Computed values

the gas-phase dissociative ionization e⁻ + SiMeCl → SiCl + CH3⁺ + 2 e⁻ | r2SCAN-D4//ωB97X-D3(BJ) (remark: not checked against measurements) | thermochemical threshold energy at 0 K: 13.04 eV
the gas-phase dissociative ionization e⁻ + n-C5H12 → CH3CHCH2CH2CH3 + H⁺ + 2 e⁻, parent molecule: pentane | CCSD(T)//ωB97X-D3(BJ) | thermochemical threshold energy at 0 K: 17.79 eV